First-principles data

Compound, Symmetry, Theory, Result
lithium ethanethiolate, P2_1/c, r²SCAN+rVV10, "m*_DOS,h 10 m_0; effective density of states in the valence band at 300 K 8.4e+20 cm⁻³; energy offset between the first and second valence bands 0.00 eV"
NbS2Br2, C2/m, r²SCAN+rVV10, "m*_DOS,h 4.8 m_0; effective density of states in the valence band at 300 K 2.7e+20 cm⁻³; energy offset between the first and second valence bands 0.73 eV"
MoAs2O7, P21/c, r²SCAN+U+rVV10, "m*_DOS,h 5.6 m_0; effective density of states in the valence band at 300 K 3.3e+20 cm⁻³; energy offset between the first and second valence bands 0.00 eV"
manganese(III) chloride, C2/c, r²SCAN+U+rVV10, "m*_DOS,h 21 m_0; effective density of states in the valence band at 300 K 2.3e+21 cm⁻³; spacing between the uppermost valence band and the next one of like spin 0.01 eV"
C10H11NO8Zn, P21, r²SCAN+rVV10, "m*_DOS,h 8.1 m_0; effective density of states in the valence band at 300 K 5.8e+20 cm⁻³; energy offset between the first and second valence bands 0.00 eV"
NbS2Cl2, C2/m, r²SCAN+rVV10, "m*_DOS,h 4.1 m_0; effective density of states in the valence band at 300 K 2.1e+20 cm⁻³; energy offset between the first and second valence bands 0.89 eV"
C4H14Cl2NO8Sm, P21, r²SCAN+rVV10, "m*_DOS,h 10 m_0; effective density of states in the valence band at 300 K 7.9e+20 cm⁻³; energy offset between the first and second valence bands 0.00 eV"
C4H6CdN8S2, P2_1/c, r²SCAN+rVV10, "m*_DOS,h 4.5 m_0; effective density of states in the valence band at 300 K 2.4e+20 cm⁻³; energy offset between the first and second valence bands 0.33 eV"
PaZrI4, Cm, r²SCAN+rVV10, "m*_DOS,h 3.8 m_0; effective density of states in the valence band at 300 K 1.9e+20 cm⁻³; spacing between the uppermost valence band and the next one of like spin 0.02 eV"
SnGe2Se3, P2_1/m, r²SCAN+rVV10, "m*_DOS,h 0.45 m_0; effective density of states in the valence band at 300 K 7.5e+18 cm⁻³; energy offset between the first and second valence bands 0.32 eV"
C18H10FeN6Ni, Pnnm, r²SCAN+rVV10, "m*_DOS,h 4.8 m_0; effective density of states in the valence band at 300 K 2.6e+20 cm⁻³; energy offset between the first and second valence bands 0.00 eV"
ordered InSe0.75S0.25, Pmn2_1, r²SCAN+rVV10, "m*_DOS,h 2.0 m_0; effective density of states in the valence band at 300 K 6.9e+19 cm⁻³; energy offset between the first and second valence bands 0.00 eV"